Computed values

Task: estimate the optB88-vdW//r2SCAN+rVV10 result for MoO2Cl2 adsorbed on a full inhibitor layer of dichlorodimethylsilane (bound by SiMe2Cl2 + H* → SiC2H6Cl* + HCl; 2.8 per nm²) on amorphous SiO2 with 4.1 OH/nm² (lateral cell area: 1.45 nm²) (remark: not checked against measurements; one patch of a glass that a learned potential made; the slab has a lower form).
Answer: non-dissociative adsorption energy (negative if bound) -0.55 eV